DFT results

With HISS, we obtain for vacant O site near the junction of HfO2 with the (001) surface of Si (6.5 Å into the amorphous HfO2 from interface 1, the upper (001) face of Si against HfO2) (remark: one site in one model; a lower structure may be missing; the same calculation in HSE06 missed its lab check) a transition level above valence band of Si (+2/+1) of 1.07 eV.
Calculations on a Si vacancy near the Al2O3/Si(001) interface (3.0 Å into the Si from interface 2, the lower (001) face of Si against Al2O3, at a site bonded to 4 Si) with HISS (remark: one site in one model; one charge is only metastable; includes a wider rearrangement of the stack; not converged with the cell's size; the same calculation in HSE06 missed its lab check) yield a transition level above valence band of Si (-2/-3) of 1.63 eV.
With TASK, we obtain for P on Si's site near the interface of SiO2 on Si(001) (model 3) (0.3 Å into the Si from interface 1) (remark: one site in one model; one charge is only metastable; the same calculation in HSE06 missed its lab check) a transition level above valence band of Si (0/-1) of 1.01 eV.
Calculations on vacant O site near the junction of Si4O5N2 with the (001) surface of Si (4.7 Å into the amorphous Si4O5N2 from interface 1, at a site bonded to 2 Si) with r²SCAN (remark: one site in one model; one charge is only metastable; the defect moves or rebonds away from this site; its rebonding leaves an atom further out short of a bond; not converged with the cell's size; the same calculation in HSE06 missed its lab check) yield a transition level above valence band of Si (+2/+1) of -0.69 eV.
With HISS, we obtain for an O vacancy near the interface of HfO2/SiO2 on Si(001) (model 2) (4.6 Å into the amorphous HfO2 from interface 3, the second interface of SiO2 with HfO2, at a site bonded to 3 Hf) (remark: one site in one model; one charge is only metastable; not converged with the cell's size; a lower structure may be missing; the same calculation in HSE06 missed its lab check) a transition level above valence band of Si (+2/+1) of 1.69 eV.
With HSE06, we obtain for a near-interface Si vacancy bearing 3 H atoms in the Si2N2O/Si(001) stack (3.5 Å into the Si from interface 1) (remark: one site in one model; one charge is only metastable; includes a wider rearrangement of the stack; an unsure charge correction; this method missed its lab check) a transition level above valence band of Si (0/-1) of 1.32 eV.
Calculations on a near-interface Si vacancy bearing 3 H atoms in the Si3N4/Si(001) stack (3.8 Å into the Si from interface 1) with HSE06 (remark: one site in one model; this method missed its lab check) yield a transition level above valence band of Si (+1/0) of 0.41 eV and a transition level above valence band of Si (0/-1) of 0.85 eV.
Calculations on a Si vacancy near the interface of a Hf0.5Zr0.5O2/SiO2 stack on Si(001) (1.7 Å into the Si from interface 1, the upper (001) face of Si against SiO2, at a site bonded to 4 Si) with r²SCAN (remark: one site in one model; one charge is only metastable; a nearby site is lower; a lower state of another sort isn't counted; the defect moves or rebonds away from this site; includes a wider rearrangement of the stack; the same calculation in HSE06 missed its lab check) yield a transition level above valence band of Si (+1/0) of -0.41 eV.